Simulation summary

We ran HSE06 hybrid DFT on a defect pair of a Mg-on-Si substitution and a Sc-on-Si substitution in 4H-silicon carbide (4H polytype, charge 0, spin 3/2, on the hexagonal site of Si and the quasi-cubic site of Si, about Cs symmetry, nucleus: Si with 4 C at 1.82 to 1.89 Å, 1.82 Å from the atom with the most spin, mean of 2 alike) (remark: the ground state is unsure; the isotropic part lacks core polarization) and found that its weakest principal silicon-29 hyperfine coupling is 9.42 MHz, its ²⁹Si principal hyperfine coupling constant (intermediate in magnitude) is 9.74 MHz and its ²⁹Si HF tensor principal value Aii (largest in magnitude) is 10.2 MHz. When an Ir-on-Si substitution in alpha-quartz silicon dioxide [P3221, #154] (charge -2, spin 1/2, about C1 symmetry, nucleus: Si with 4 O at 1.58 to 1.64 Å, 3.04 Å from the atom with the most spin) is calculated with HSE06 hybrid DFT (remark: the isotropic part lacks core polarization), the weakest principal silicon-29 hyperfine coupling is 2.03 MHz, the ²⁹Si principal hyperfine coupling constant (intermediate in magnitude) is 4.03 MHz and the ²⁹Si HF tensor principal value Aii (largest in magnitude) is 5.19 MHz.